SnGeO4 (#65) by LDA (VWN) → calculated direct band gap 0.924 eV
Al4CuNi2Co (#47) by SCAN → D(E) averaged from about 0.2 eV below to about 0.2 eV above E_F 0.456 states/eV per atom
Ag3CuIn4 (Pmm2), +1.5% biaxial strain in the (001) plane by PET-OMat-S (machine-learned potential) → cell volume per atom 21.0 A^3/atom
GaInP2 (#31), -2% uniaxial strain parallel to [100] by DFT-PBEsol → hole effective mass (harmonic mean over directions) 0.180 mₑ, E_strained − E_unstrained 3.207 meV per atom, uniaxial stress (tension positive) -2.235 GPa
SnTlLiAs2 (#115) by DFT-PBE → E_form -0.16 eV per atom
NbLiS3 (#148), -1.5% uniaxial strain parallel to [1-100] by DFT-PBEsol → lattice parameter a 6.081 Å, unit-cell edge length c 17.41 Å, calculated density 3.470 g/cc, average nearest-neighbor distance ⟨d_NN⟩ 2.365 Å, shortest bond length from S to its first coordination sphere 2.330 Å, largest S–ligand distance in the first coordination shell 2.589 Å
BaBPF10 (#189), +1% isotropic strain within the (0001) plane by DFT-PBE → cell volume per atom 15.7 A^3/atom
Sn2Pt2S7Se (P3m1) by PET-OMAD-S+D3(BJ) (machine-learned potential) (remark: doubtful: it relaxed to a cell whose proportions differ from the given one's by over 8%) → lowest zone-center optical phonon frequency (negative if imaginary) 28.78 1/cm
TiKOSe (#25), +1.5% equibiaxial strain in (100), other strain components zero by SCAN → net magnetization 0.25 μ_B/atom
HfZrPb2O6 (#99), +1% equibiaxial strain in (001), other strain components zero by DFT-PBE → calculated direct band gap 2.630 eV
BiSnBaNaO6 (#216) by DFT-PBE → lattice parameter a 8.402 Å, calculated density 6.539 g/cc, average nearest-neighbor distance ⟨d_NN⟩ 2.261 Å
MoW3S5Se3 (#6), under 6 GPa pressure by PBE0@PBE → calculated direct band gap 2.253 eV
BiSbSe3, sheet by RPBE → lowest zone-center optical phonon frequency (negative if imaginary) 41.75 1/cm
CuLaOSe (#129), -1% uniaxial strain parallel to [100] by DFT-PBEsol → lowest zone-center optical phonon frequency (negative if imaginary) 60.47 1/cm, average high-frequency dielectric constant 8.272, long-wavelength index of refraction (isotropic average) 2.876
Si5GeN8 (#6), uniaxial strain ∥ [010]: +2.4%, transverse dimensions constant by DFT-PBEsol → CBM effective mass 0.48 mₑ
In6TeSSe4, freestanding sheet, uniaxial strain ε_yy = +1.6%, y in-plane and ⊥ shortest lattice vector by HSE06@PBE (remark: doubtful) → valence band maximum below the vacuum level 6.22 eV
NbLuS4 (#119), under 3 GPa pressure by DFT-PBEsol (remark: doubtful) → D(E) averaged from about 0.2 eV below to about 0.2 eV above E_F 0.158 states/eV per atom
SnHfC2 (#156) by DFT-r2SCAN → calculated direct band gap 1.500 eV
In2GaPAs2 (P3m1) by PET-OMAD-S (machine-learned potential) → elastic stiffness constant C44 24.53 GPa, Voigt-Reuss-Hill Poisson ratio ν_VRH 0.296, theoretical Vickers hardness (H_v, empirical model) 4.237 GPa, polycrystalline longitudinal sound velocity 4.306 km s⁻¹, shear sound speed (polycrystalline) 2.320 km s⁻¹, Debye temperature derived from elastic moduli 262.0 K
ScBP2 (P-3m1) by DFT-PBEsol → cell volume per atom 14.7 A^3/atom
Cd7Si (P4/mmm) by DFT-PBE → E_form 0.14 eV per atom
V3Ta2CN4 (#156), +2.4% equibiaxial strain in (10-10), other strain components zero by DFT-PBE → average nearest-neighbor distance ⟨d_NN⟩ 2.141 Å, shortest bond length from V to its first coordination sphere 2.097 Å, largest V–ligand distance in the first coordination shell 2.199 Å
TiHf3O8 (#65) by DFT-HSE06 → calculated direct band gap 3.283 eV
Zn2Hg3CdSe6 (#156) by SevenNet-l3i5 (machine-learned potential) → E_form -0.41 eV per atom
W4S5Se3 (#8), +2% isotropic strain within the (100) plane by PBE+D3(BJ) → largest W–ligand distance in the first coordination shell 2.551 Å, relative change in the (100) interplanar spacing -0.681 %
SnSiO4 (#3), +1.2% isotropic strain within the (100) plane by MACE-MPA-0 (machine-learned potential) → E_strained − E_unstrained 0.814 meV per atom, half-trace of the in-plane stress tensor (compression negative) 0.742 GPa
Lu2RhCoC2 (Pmmm), +0.75% biaxial strain in the (100) plane by DFT-PBEsol → largest Lu–ligand distance in the first coordination shell 2.475 Å, relative change in the (100) interplanar spacing -0.261 %
GaScN2 (#156) by DFT-PBEsol → ε_s 12.9
Sn2GeTe3 (P-3m1), +2% biaxial strain in the (11-20) plane by DFT-PBEsol → half-trace of the in-plane stress tensor (compression negative) 1.872 GPa
TaSiCSn (Pmm2), -2.4% biaxial strain in the (001) plane by DFT-PBE → cell volume per atom 16.6 A^3/atom
Sn4Se3S (#221), keeping the Pb4Se3S lattice by CHGNet 0.3.0 (machine-learned potential) → lowest zone-center optical phonon frequency (negative if imaginary) -103.8 1/cm
Mo2Ti2C3Si (#194), -1.6% isotropic strain within the (0001) plane by DFT-PBE → relative change in the (0001) interplanar spacing 1.242 %